DFT results

Compound  Functional  Maximum Ti–C bond distance in the adsorbate [Å]  Largest C-C bond length inside the adsorbate [Å]  Intra-adsorbate Ti–N bond length [Å]
Ti(CH3)2(NH3)Cp2 adsorbed on N/Ti-terminated TiN(100)  rev-vdW-DF2  2.48  1.44  2.25